Simulation summary

| formula | case | theory | remark | calculated centroid of the second-lowest minority-spin impurity band in the band gap, measured from the valence band maximum [eV] | calculated lower edge of the second-lowest minority-spin impurity band in the band gap relative to the VBM [eV] | calculated upper edge of the second-lowest minority-channel impurity band within the gap, above the valence-band edge [eV] | filling of the second-lowest minority-spin dopant-induced band in the gap [%] | localisation on Cd of the second-lowest minority-spin in-gap impurity band [%] | site-projected weight on the neighbors of Cd (second in-gap impurity band from the bottom, minority spin) [%] |
|---|---|---|---|---|---|---|---|---|---|
| Cd-substituted 3C-SiC (F-43m) at a doping level of 1.5×10²¹ atoms/cm³ (3.12% of Si lattice positions) | periodic array of neutral dopants, at the undoped r2SCAN lattice, no spin-orbit coupling | HSE06 on r2SCAN geometries | not checked against measurements; the valence band edge is ill-defined | 1.11 | 0.96 | 1.17 | 0.0 | 18 | 39 |